First-principles data

Within HSE06, GaVO₄ in Cmcm (wavelength: 168) is found to have a refractive index n at 168 nm from the HSE06 band structure of 2.45 and a Δn at 168 nm (HSE06 bands) of 0.387.